marcasite-type nickel diarsenide, +3.6% uniaxial strain along [010] / PET-OMat-S (machine-learned potential) / energy relative to the unstrained cell: 13.29 meV/atom / uniaxial stress, positive in tension: 7.091 GPa
Co2Pt3Fe (Pmmm) / WC / largest spin moment on one atom: 3.058 μB
Ba3GeO5 (I4/mcm), +1% biaxial strain in the (001) plane / PET-OMat-S (machine-learned potential) / volume: 18.2 Å³/atom
CoMgPCl (I-4m2) / MACE-MPA-0 (machine-learned potential) (remark: not the ground state) / volume: 18.7 Å³/atom